Calculated properties

Formula; Space group; Case; Theory; Result; measured
tetragonal perovskite BaTiO₃; -; point defect Hf_Ti, x_Hf = 25%; ωB97X; "computed widest gap in the density of states around E_F 8.600 eV; computed energy gap between occupied and unoccupied states 8.600 eV"; undoped BaTiO3 (tetragonal, P4mm): band gap 3.26 eV (298 K)
Pd₅AuAs; No. 123; point defect Pt_Pd (11-fold site), 1 out of 20; HSE06; density of electronic states g(E) within roughly 0.4 eV on either side of the Fermi level 0.350 states/eV per atom; -